Calculated properties

| Crystal | System | Method | Closest bonding distance of adsorbate O to surface Ru [angstrom] |
|---|---|---|---|
| MeOH adsorbed on Ru(0001), with a quarter layer of O in hcp hollows (2×2) | adsorbed as the whole molecule, 0.99 per square nanometre | rev-vdW-DF2 | 2.23 |